Simulation summary

Mo5Si3 [P63/mcm] by DFT (PBE) -> density of states within about 0.4 eV of the Fermi level 0.837 states/eV per atom
SiC [P63/mmc] by MACE-MPA-0 (machine-learned potential) -> formation energy 0.62 eV per atom; vs measured: SiC (phase not stated): formation enthalpy = -67 kJ/mol (298 K)
Al2NP [R-3m] by DFT (PBEsol) -> bulk modulus 150 GPa
KCNS [Pbcm], (010) surface, 9.9 Å film by DFT (PBE) -> ionization energy 5.94 eV
Pd4S5Te3 [R3, No. 146] by MACE-MPA-0 (machine-learned potential) -> bulk modulus 61 GPa
C4GeSi5 [Cm, No. 8], neutral Ge_{Si} (next to 3 C), simulation box of 30 atoms by r2SCAN meta-GGA -> mean outward shift of the defect site's first shell of neighbours 0.070 Å, largest shift of a host atom 0.075 Å
MgO2Zn(010) surface [C2/m, No. 12], 6.0 Å thick film by DFT (PBEsol) -> mean distance to the nearest neighbour 1.995 Å, distance between the film's outermost nuclei 4.723 Å, shortest distance between two atoms 1.965 Å
SrMg2N2 [P-3m1], neutral N vacancy, 30-atom cell by DFT (PBE) -> mean outward shift of the defect site's first shell of neighbours 0.101 Å, largest shift of a host atom 0.107 Å